We ran r²SCAN on HSE06 geometries on Ga_Hf-N_O in ordered Hf0.5Zr0.5O2 in Pc, No. 7 (polar orthorhombic phase, Hf and Zr in alternate (001) planes, charge +3, spin 1/2, on the O site with 1 Hf and 2 Zr at a mean 2.11 Å, about C1 symmetry, nucleus: Zr with 7 O at 2.03 to 2.36 Å, 3.31 Å from the atom with the most spin) (remark: the isotropic part lacks core polarization; in a test radical the isotropic part was over 25% off the all-electron value) and found that its ⁹¹Zr dipolar hyperfine term T (A∥ = a_iso + 2T) is -1.99 MHz.

When C_O-Ga_Al in corundum (aluminum(III) oxide) (charge +1, spin 1/2, about C1 symmetry, nucleus: Al with 6 O at 1.81 to 2.00 Å, 2.93 Å from the atom with the most spin) is calculated with DFT-HSE06 (remark: this charge is never the stable one), the ²⁷Al nuclear quadrupole coupling constant (NQCC) is 6.06 MHz, the EFG asymmetry (V_xx − V_yy)/V_zz is 0.68, the net spin within the atom's Voronoi cell is 0.006 electrons, the integrated s spin density inside the atomic PAW sphere is 0.002 electrons, the p-projected spin magnetization within the atom's PAW sphere is 0.003 electrons and the atomic d spin population ρ_d (PAW sphere) is 0.001 electrons.